DFT results

When the etch step (*Ge)(*GeH)2GeH + NH3(g) → (*GeH)2GeH(NH2) + *GeH (NH3 breaking the Ge-Ge back bond) on Ge(110) surface with each topmost Ge atom bonded to one H atom (1.36 nm² surface cell) is calculated with transition-state theory on r²SCAN+rVV10 (remark: this method missed its lab check on barriers), the log10 of the rate of crossing the barrier in s⁻¹ (from the gas at 1 Torr, per free site, 25 °C) is -16.5, the log10 of the rate of crossing the barrier in s⁻¹ (from the gas at 1 Torr, per free site, 250 °C) is -8.4, the log10 of the rate of crossing the barrier in s⁻¹ (from the gas at 1 Torr, per free site, 600 °C) is -3.9 and the log10 of the rate constant of crossing the barrier in s⁻¹ (from the adsorbed state, 25 °C) is -10.3.
We ran transition-state theory on RPBE//r²SCAN+rVV10 on the etch step NF3(g) → F (on 1 Si) + NF2 (on 1 Si) (NF3 breaking its N-F bond) on clean Si(111) (2×2) surface with adatoms and rest atoms (1.54 nm² surface cell) (remark: not checked against measurements) and found that its log10 of the rate of crossing the barrier in s⁻¹ (from the gas at 1 Torr, per free site, 25 °C) is -4.6, its log10 of the rate of crossing the barrier in s⁻¹ (from the gas at 1 Torr, per free site, 250 °C) is -1.5 and its log10 of the rate of crossing the barrier in s⁻¹ (from the gas at 1 Torr, per free site, 600 °C) is 0.4.
When the reaction O-H* + Si2Cl6 → O-Si(SiCl3)Cl2* + HCl (first ligand exchange; SiCl3 = trichlorosilyl) on α-quartz SiO2(10-10) with 7.6 vicinal silanols per nm² (1.31 nm² cell) is calculated with transition-state theory on RPBE//r²SCAN+rVV10 (remark: r2SCAN+rVV10 missed its lab check on barriers), the log10 of the rate of crossing the barrier in s⁻¹ (from the gas at 1 Torr, per free site, 100 °C) is -26.1, the log10 of the rate of crossing the barrier in s⁻¹ (from the gas at 1 Torr, per free site, 200 °C) is -20.8, the log10 of the rate of crossing the barrier in s⁻¹ (from the gas at 1 Torr, per free site, 300 °C) is -17.2 and the log10 of the rate of crossing the barrier in s⁻¹ (from the gas at 1 Torr, per free site, 400 °C) is -14.7.
We ran transition-state theory on r²SCAN+rVV10 on the etch step (*N)SiF3 + HCl(g) → *NH + SiClF3(g) (HCl breaking the last Si-N back bond; once the site has reacted with 2 HF) on β-Si3N4(0001) with F and NH coverages of 6.0 and 6.0 nm⁻² (1.50 nm² surface cell) (remark: this method missed its lab check on barriers) and found that its log10 of the rate of crossing the barrier in s⁻¹ (from the gas at 1 Torr, per free site, 25 °C) is -15.1, its log10 of the rate of crossing the barrier in s⁻¹ (from the gas at 1 Torr, per free site, 250 °C) is -7.7, its log10 of the rate of crossing the barrier in s⁻¹ (from the gas at 1 Torr, per free site, 600 °C) is -3.6, its log10 of the rate constant of crossing the barrier in s⁻¹ (from the adsorbed state, 25 °C) is -10.7, its log10 of the rate constant of crossing the barrier in s⁻¹ (from the adsorbed state, 250 °C) is -1.4 and its log10 of the rate constant of crossing the barrier in s⁻¹ (from the adsorbed state, 600 °C) is 3.4.
When the etch step CH3Cl(g) → CH3 (on 1 O) + Cl (on 1 Al), with the surface's O-Al and O-Al formed (CH3Cl breaking its C-Cl bond) on bare α-Al2O3(0001) (1.37 nm² cell) is calculated with transition-state theory on ωB97M-V//r²SCAN+rVV10 (remark: not checked against measurements), the log10 of the rate of crossing the barrier in s⁻¹ (from the gas at 1 Torr, per free site, 250 °C) is -3.1, the log10 of the rate of crossing the barrier in s⁻¹ (from the gas at 1 Torr, per free site, 600 °C) is -1.2, the log10 of the rate constant of crossing the barrier in s⁻¹ (from the adsorbed state, 25 °C) is -10.2, the log10 of the rate constant of crossing the barrier in s⁻¹ (from the adsorbed state, 250 °C) is -0.7 and the log10 of the rate constant of crossing the barrier in s⁻¹ (from the adsorbed state, 600 °C) is 4.3.
When the reaction O-InMe(dmp)* + H2O → O-In(OH)(dmp)* + CH4 (co-reactant's ligand exchange; following O-H* + InMe2(dmp) → O-InMe(dmp)* + CH4; the grafted In is bonded to two OH of the surface; dmp = 3-dimethylaminopropyl) on hydroxylated rutile-SnO2(110) carrying 4.7 terminal OH nm⁻² and 4.7 bridging OH nm⁻² (1.29 nm² surface cell) is calculated with transition-state theory on rev-vdW-DF2//r²SCAN+rVV10 (remark: r2SCAN+rVV10 missed its lab check on barriers; a higher saddle may lie on the way; a lower path may exist; sensitive to the slab's thickness), the log10 of the rate of crossing the barrier in s⁻¹ (from the gas at 1 Torr, per free site, 100 °C) is -8.8, the log10 of the rate of crossing the barrier in s⁻¹ (from the gas at 1 Torr, per free site, 200 °C) is -6.5, the log10 of the rate of crossing the barrier in s⁻¹ (from the gas at 1 Torr, per free site, 300 °C) is -5.0, the log10 of the rate of crossing the barrier in s⁻¹ (from the gas at 1 Torr, per free site, 400 °C) is -3.9, the log10 of the rate constant of crossing the barrier in s⁻¹ (from the adsorbed state, 100 °C) is -6.4 and the log10 of the rate constant of crossing the barrier in s⁻¹ (from the adsorbed state, 200 °C) is -2.4.
When the reaction SiH3CH3(g) → SiH2CH3* + H* (dissociative adsorption; SiH2CH3 goes to the Ge atom and H to the Sn atom) at the two atoms of one dimer (bare Ge and bare Sn) on otherwise H-covered Ge(001)-2×1 (2.56 nm² cell) is calculated with transition-state theory on rev-vdW-DF2//r²SCAN+rVV10 (remark: r2SCAN+rVV10 missed its lab check on barriers), the log10 of the rate of crossing the barrier in s⁻¹ (from the gas at 1 Torr, per free site, 300 °C) is -4.0, the log10 of the rate of crossing the barrier in s⁻¹ (from the gas at 1 Torr, per free site, 400 °C) is -3.1, the log10 of the rate of crossing the barrier in s⁻¹ (from the gas at 1 Torr, per free site, 500 °C) is -2.4, the log10 of the rate constant of crossing the barrier in s⁻¹ (from the adsorbed state, 300 °C) is 3.4, the log10 of the rate constant of crossing the barrier in s⁻¹ (from the adsorbed state, 400 °C) is 4.7 and the log10 of the rate constant of crossing the barrier in s⁻¹ (from the adsorbed state, 500 °C) is 5.7.